Calculated properties

[ωB97M-V//ωB97X-D3(BJ)] gas-phase reaction MoO(OH)₂Cl₂ + H₂O → MoO(OH)₃Cl + HCl (remark: this method missed its lab check on activation energies; the saddle lies below the separated products): activation enthalpy at 298 K (from separated reactants, singlet path) = 2.9 kJ/mol
[TASK] C_O with added H near the a-HfO₂/a-InGaZnO₄ interface, 6.1 angstroms inside the InGaZnO₄ (amorphous) from interface 1 (remark: one site in one model; one charge is only metastable; the glass itself may hold the carrier; the passivant doesn't stay bonded at the defect; includes a wider rearrangement of the stack; an unsure charge correction; its depth differs with its charge; the same calculation in HSE06 missed its lab check): transition level above valence band of amorphous InGaZnO4 (+7/+5) = 2.61 eV, transition level above valence band of amorphous InGaZnO4 (+5/+4) = 3.42 eV
[r²SCAN+rVV10] SiHMe3 adsorbed on amorphous HfO2 with 6.7 F per nm², associative (non-dissociative) adsorption at 0.84 nm⁻² (remark: not checked against measurements; one small patch, and a learned potential made the glass; the surface is metastable, as it has a lower form): adsorption energy (negative if bound) = -0.87 eV
[transition-state theory on RPBE with PBEsol's prefactor] Ag adatom at a close-packed V(110) step (remark: the same calculation in r2SCAN+rVV10 missed its lab check on barriers; only a scale, as the barrier is under 3 kT): rate per path of hopping along the step's foot (400 °C) = 1.1e+11 s⁻¹
[r²SCAN with a full core hole] amorphous InGaZnO₄ generated with a cooling rate of 270 K/ps, O atom (neighbours Ga at 1.82 Å (which has 4 O), Ga at 1.94 Å (5 O), Zn at 1.99 Å (4 O)), non-defective cell, melt-quench realization 8, spectrum broadened by 1 eV, photon energies calibrated using the experimental ZnO peak (remark: not checked against measurements; a learned potential made the glass): peak cross-section of the O K-edge absorption (1st of 4 peaks) = 1.11 Mb, peak cross-section of the O K-edge absorption (2nd of 4 peaks) = 0.65 Mb, peak cross-section of the O K-edge absorption (3rd of 4 peaks) = 0.60 Mb, peak cross-section of the O K-edge absorption (4th of 4 peaks) = 0.67 Mb
[r²SCAN on r²SCAN+rVV10 geometries] γ-InSe (R3m) with Br on 3.12% of the Se sites (5.3×10²⁰ cm⁻³), bulk layered crystal, periodic array of neutral dopants, site beside 3 In (in its layer's upper half, along z), at the undoped r2SCAN+rVV10 lattice, site symmetry 3m (remark: not checked against measurements; another form is close in energy, and other methods may prefer it): change from spin-orbit coupling in the Fermi level's depth in the band (undoped host with as many electrons in rigid bands) = -0.004 eV
[r²SCAN+rVV10] SiO₂(101) (α-cristobalite, 4.9 single silanols/nm²), reaction Ga-O-H* + SiCl4 → Ga-O-SiCl3* + HCl (next cycle's ligand exchange; following O-H* + GaMe3 → O-GaMe2* + CH4 and then O-GaMe2* + H2O → O-GaMe(OH)* + CH4 and then O-GaMe(OH)* + H2O → O-Ga(OH)2* + CH4; the grafted Ga is bonded to one O and one OH of the surface), cell area 1.63 nm² (remark: the saddle covers only part of the step; the starting surface has a lower form): H-Cl distance at the transition state (a bond that the reaction forms) = 2.45 Å, Si-O distance at the transition state (a bond that the reaction forms) = 2.20 Å, O-H distance at the transition state (a bond that the reaction breaks) = 0.97 Å, Si-Cl distance at the transition state (a bond that the reaction breaks) = 2.05 Å
[DFT (r2SCAN)] HfO₂ (Pca2₁) doped with Ti at 6.25% of the cation sublattice, (001) film, biaxial strain ε = +1%, one Hf₃₀Ti₂O₆₄ quasirandom cell, lowest-lying unconstrained +P to −P path found, 32 f.u. (remark: not checked against measurements; the path passes a structure below both polar states; the saddle is unconfirmed): switching barrier = 7.0 meV per formula unit
[HSE06 on r²SCAN+rVV10 geometries] rocksalt-structured ZnO with 8.33% of its cation sites taken by Li and 8.33% by Al, zero external stress, random alloy modelled by one Zn₄₀Li₄Al₄O₄₈ SQS (remark: this method missed its lab check): calculated band gap (counting any defect levels) = 3.1 eV
[harmonic transition-state theory on optB88-vdW//rev-vdW-DF2] the reaction SiI2CH3* → SiICH3* + I* on Si-terminated C49-TiSi2(021) (axes a < c < b) (remark: the same calculation in rev-vdW-DF2 missed its lab check on barriers; the surface itself rearranges): log10 of the forward rate constant in s⁻¹ (200 °C) = 10.1, log10 of the forward rate constant in s⁻¹ (300 °C) = 10.6, log10 of the forward rate constant in s⁻¹ (400 °C) = 10.9, log10 of the backward rate constant in s⁻¹ (300 °C, per site at unit coverages) = 4.6
[PBEsol at r²SCAN's lattice] hafnon (hafnium(IV) silicate), La_Hf–P_Si pair, charge -2, C1 symmetry, atom: the defect's P, with 3 O and 1 Si as neighbours: single-atom (Einstein) wavenumber (stiffest axis, with all other atoms held) = 724 cm-1
[DFT-PBEsol] perovskite BaTiO3 with 2 K for Ba and 1 O vacancy in 8 formula units, lowest arrangement found, stress-free, space group Cm, pseudocubic axes a ≤ b ≤ c, single domain at 0 K and fixed strain (remark: the same calculation in r2SCAN+rVV10 missed its lab check; the field probably drives it into or near another form; the cell is polar, so this may be a frozen ferroelectric's response): permittivity between fields of ±1 MV/cm (along b) = 139, polarization induced by 1 MV/cm (along b, in the stiffer sense) = 4.07 μC/cm², energy density stored at 1 MV/cm (along b, in the stiffer sense) = 1.93 J/cm³, polarization induced by 1 MV/cm (along b, in the softer sense) = 20.34 μC/cm², energy density stored at 1 MV/cm (along b, in the softer sense) = 14.84 J/cm³
[BEEF-vdW on rev-vdW-DF2 geometries] bare Rh(111) surface, ordered monolayer of the carboxylic acid C12H24O3 (R-COOH → RCOO* + ½ H2, R = 11-hydroxyundecyl) (remark: not checked against measurements; a small difference, which magnifies errors): reaction energy per added molecule (on going from 4.02 to 4.60 per nm², negative if favourable) = -0.6 eV, reaction energy per added molecule (on going from 4.60 to 5.36 per nm², negative if favourable) = -1.5 eV
[CCSD(T)//ωB97X-D3(BJ)] gas-phase ion-pair production with cation rearrangement (e⁻ + SeH(NiPr₂) → SeH⁻ + NiPr₂⁺ + e⁻) (remark: not checked against measurements): thermochemical threshold energy at 0 K = 4.50 eV
[RPBE] iridium diffusion along the CSL heterointerface of Rh(111) and Al-terminated α-phase Al₂O₃(0001), 3:1 surface unit cells, twist angle 30°, in-plane strain in Al₂O₃ of -2.2% and -2.2% (remark: the same calculation in r2SCAN missed its lab check; an idealized interface; the cell's two interfaces act on each other across the thin layer): segregation energy from its most stable site in bulk Rh (negative if bound) = -0.04 eV
[G0W0@ωB97X-D3(BJ)//ωB97X-D3(BJ)] gaseous SiMe2(NH2), name: amidodimethylsilicon (remark: not checked against measurements): binding energy of occupied level 13 (counted from the highest, with levels of like energy grouped) = 22.7 eV, binding energy of occupied level 14 (counted from the highest, with levels of like energy grouped) = 26.7 eV